| Compound | Space group | Method | Result |
|---|---|---|---|
| Sr2BiNbO6 | #12 | HSE06 | formation energy -2.49 eV per atom |
| CsRbAs2F8 | #5 | r2SCAN | polycrystalline transverse sound velocity 1.105 km/s; θD from the mean sound velocity 136.8 K |